With LDA+SOC, we obtain for Mg4STeSe2 [Amm2] a transverse speed of sound in a polycrystal of 2.149 km/s and an elastic Debye temperature of 243.0 K.